{"compound": "Zr(Se2O5)(SeO4)", "space_group": "Cc", "method": "DFT-r2SCAN", "electron effective mass along a direction 11° from [001] [m_e]": 1.3, "effective mass of electrons along the crystallographic b axis [m_e]": 2.2, "effective mass of electrons at an angle of 11° to the normal of the (100) plane [m_e]": 3.9}
{"compound": "aluminum chloride AlCl₅", "space_group": "Cm", "method": "r²SCAN+rVV10", "electron effective mass me* at 7° from the (001) normal [m_e]": 0.47, "effective mass of electrons along the crystallographic b axis [m_e]": 2.6, "electron m* at 7° relative to the a axis [m_e]": 5.0}
{"compound": "C₄H₂N₂O₄", "space_group": "P2₁2₁2₁", "method": "r²SCAN+rVV10", "electron effective mass along the c axis [m_e]": 2.8, "effective mass of electrons along the crystallographic b axis [m_e]": 7.1, "electron effective mass me* along the a direction [m_e]": 12}
{"compound": "zinc sulfide", "space_group": "P3m1", "method": "DFT-r2SCAN", "in-plane electron effective mass m*ab [m_e]": 0.21, "electron effective mass along the c axis [m_e]": 0.26, "expt.": "ZnS (wurtzite, P63mc): electron mass 0.28 m_e (in the basal plane), electron mass 0.28 m_e (along c)"}
{"compound": "C₁₀H₁₀N₅O₆V", "space_group": "P1̄", "method": "r²SCAN+rVV10", "electron m* at 3° relative to the a axis [m_e]": 7.0, "electron effective mass along a direction 16° from [001] [m_e]": 16, "conduction-band effective mass 15° off the ac-plane normal [m_e]": 18}
{"compound": "rubidium potassium thallium chloride RbK₃Tl₄Cl₈", "space_group": "R3̄m", "method": "r²SCAN+rVV10", "in-plane electron effective mass m*ab [m_e]": 0.45, "electron effective mass along the c axis [m_e]": 0.67}
{"compound": "C₆H₁₄F₄HfN₂O₂", "space_group": "C2/c", "method": "r²SCAN+rVV10", "electron effective mass me* at 6° to [101] [m_e]": 28}
{"compound": "LiCe₂AgO₂Te₂", "space_group": "P4̄m2", "method": "DFT-r2SCAN", "in-plane electron effective mass m*ab [m_e]": 1.9}
{"compound": "C₁₀H₁₃NOS", "space_group": "P1̄", "method": "r²SCAN+rVV10", "effective mass of electrons at an angle of 27° to the normal of the (100) plane [m_e]": 1.7, "electron effective mass me* at 13° to [11̄1] [m_e]": 4.4, "electron effective mass me* at 23° to [111] [m_e]": 13}
{"compound": "rubidium tin oxide Rb₂Sn₂O₃", "space_group": "R3̄m", "method": "DFT-r2SCAN", "in-plane electron effective mass m*ab [m_e]": 0.42, "electron effective mass along the c axis [m_e]": 0.62}
{"compound": "Sr₂Cu(PO₄)₂", "space_group": "C2/m", "method": "DFT-r2SCAN", "effective mass of electrons along the crystallographic b axis [m_e]": 6.2, "electron m* at 3° relative to the a axis [m_e]": 14}
{"compound": "Li₂SiSe₃", "space_group": "Cmc2₁", "method": "DFT-r2SCAN", "electron effective mass along the c axis [m_e]": 0.50, "electron effective mass me* along the a direction [m_e]": 0.67, "effective mass of electrons along the crystallographic b axis [m_e]": 0.91}
{"compound": "C₂₂H₂₄N₂O₈", "space_group": "P1̄", "method": "r²SCAN+rVV10", "electron effective mass me* along the a direction [m_e]": 2.0}
{"compound": "Tl₂NiCl₂F₂", "space_group": "C2/m", "method": "r²SCAN+U+rVV10", "effective mass of electrons along the crystallographic b axis [m_e]": 1.8, "electron effective mass me* at 6° from the (001) normal [m_e]": 13}
{"compound": "YFeO3", "space_group": "P63cm", "method": "r²SCAN+U", "in-plane electron effective mass m*ab [m_e]": 4.4}
{"compound": "bismuth cadmium iridium oxide BiCdIrO₆", "space_group": "P3̄1c", "method": "DFT-r2SCAN", "in-plane electron effective mass m*ab [m_e]": 0.60}
{"compound": "Ag₇Nb(SO₄)₆", "space_group": "R3̄", "method": "DFT-r2SCAN", "in-plane electron effective mass m*ab [m_e]": 44, "electron effective mass along the c axis [m_e]": 37}
{"compound": "C₉H₁₆N₃O₂P", "space_group": "P2₁", "method": "r²SCAN+rVV10", "effective mass of electrons along the crystallographic b axis [m_e]": 3.5, "electron effective mass me* at 6° to [101] [m_e]": 5.8, "electron effective mass me* at 12° to [101̄] [m_e]": 13}
{"compound": "FeV6Sb3O24", "space_group": "R3", "method": "r²SCAN+U", "in-plane electron effective mass m*ab [m_e]": 2.3, "electron effective mass along the c axis [m_e]": 4.1}
{"compound": "Fr₂KZrOF₅", "space_group": "I4mm", "method": "DFT-r2SCAN", "in-plane electron effective mass m*ab [m_e]": 0.47, "electron effective mass along the c axis [m_e]": 0.39}
{"compound": "CuIn₂GeO₆", "space_group": "P1", "method": "DFT-r2SCAN", "electron m* at 9° relative to the a axis [m_e]": 8.5, "electron effective mass along a direction 9° from [001] [m_e]": 21}
{"compound": "Ga₂O(PO₄)", "space_group": "P1̄", "method": "DFT-r2SCAN", "electron effective mass at 10° from the b axis [m_e]": 0.70, "electron m* at 7° relative to the a axis [m_e]": 0.92, "electron effective mass me* at 9° from the (001) normal [m_e]": 3.8}
{"compound": "Li2MnUSe4", "space_group": "P2/m", "method": "DFT-r2SCAN", "effective mass of electrons along the crystallographic b axis [m_e]": 2.8, "electron effective mass me* along the a direction [m_e]": 3.1}
{"compound": "zinc chromium vanadium oxide ZnCr₂VO₆", "space_group": "P1", "method": "r²SCAN+U", "electron effective mass me* at 13° to [111] [m_e]": 2.7, "electron effective mass at 15° from the b axis [m_e]": 7.9, "electron effective mass me* at 22° to [111̄] [m_e]": 22}
{"compound": "manganese zirconium fluoride Mn₂ZrF₈", "space_group": "I4̄", "method": "r²SCAN+U", "in-plane electron effective mass m*ab [m_e]": 26}
{"compound": "Ba4As2O", "space_group": "I4mm", "method": "r²SCAN+rVV10", "in-plane electron effective mass m*ab [m_e]": 0.22, "electron effective mass along the c axis [m_e]": 0.88}
{"compound": "Cs₂HAsO₄·2H₂O", "space_group": "P2₁/c", "method": "DFT-r2SCAN", "effective mass of electrons at an angle of 6° to the normal of the (100) plane [m_e]": 0.48, "electron effective mass along a direction 6° from [001] [m_e]": 0.49, "effective mass of electrons along the crystallographic b axis [m_e]": 0.54}
{"compound": "RbKSbF₅", "space_group": "Cmcm", "method": "r²SCAN+rVV10", "electron effective mass along the c axis [m_e]": 1.1, "electron effective mass me* along the a direction [m_e]": 1.5, "effective mass of electrons along the crystallographic b axis [m_e]": 1.7}
{"compound": "rubidium manganese protactinium oxide Rb₃Mn₂PaO₈", "space_group": "C2", "method": "r²SCAN+U", "electron effective mass me* at 2° to [101̄] [m_e]": 8.7, "effective mass of electrons along the crystallographic b axis [m_e]": 13, "electron effective mass me* at 17° to [101] [m_e]": 16}
{"compound": "HgGaAlSe₂S₂", "space_group": "C2", "method": "r²SCAN+rVV10", "electron effective mass me* at 9° from the (001) normal [m_e]": 0.16, "electron m* at 9° relative to the a axis [m_e]": 0.19, "effective mass of electrons along the crystallographic b axis [m_e]": 0.32}
{"compound": "AuRuF6", "space_group": "R-3", "method": "DFT-r2SCAN", "in-plane electron effective mass m*ab [m_e]": 2.6, "electron effective mass along the c axis [m_e]": 2.2}
{"compound": "tungsten molybdenum telluride WMoTe₄", "space_group": "P6̄m2", "method": "r²SCAN+rVV10", "in-plane electron effective mass m*ab [m_e]": 0.53, "electron effective mass along the c axis [m_e]": 0.59}